DFT results

With r2SCAN meta-GGA, we obtain for Yb$_{2}$CuGe$_{6}$ [C2/m] a C44 of 53.3 GPa, a C55 of 58.7 GPa, a C66 of 70.9 GPa, a C15 of -0.1 GPa, a C25 of -0.4 GPa and a C35 of 2.1 GPa.
Calculations on Eu(BF$_{4}$)Cl [Pmn2$_{1}$] with r2SCAN meta-GGA yield a Eu 5d orbital occupancy per atom of 0.7, a centre of gravity of the occupied Eu 5d states with respect to the top of the valence band of -6.74 eV, a Eu 4f orbital occupancy per atom of 7.0, a centre of gravity of the occupied Eu 4f states with respect to the top of the valence band of -0.06 eV, a B 2p orbital occupancy per atom of 0.8 and a centre of gravity of the occupied B 2p states with respect to the top of the valence band of -10.95 eV.
Calculations on Bi3AsS6 [Cmc21] with r2SCAN+rVV10 yield a Bi 6s orbital occupancy per atom of 2.0, a centre of gravity of the occupied Bi 6s states with respect to the top of the valence band of -10.04 eV, a Bi 6p orbital occupancy per atom of 2.1, an As 4s orbital occupancy per atom of 1.8, a centre of gravity of the occupied As 4s states with respect to the top of the valence band of -10.29 eV and an As 4p orbital occupancy per atom of 2.6.
Calculations on Na$_{2}$ScCrS$_{4}$ [P2/m] with r2SCAN meta-GGA yield a Sc 3d orbital occupancy per atom of 1.6, a Cr 3d orbital occupancy per atom of 4.6, a centre of gravity of the occupied Cr 3d states with respect to the top of the valence band of -1.90 eV, a S 3p orbital occupancy per atom of 4.9 and a centre of gravity of the occupied S 3p states with respect to the top of the valence band of -2.26 eV.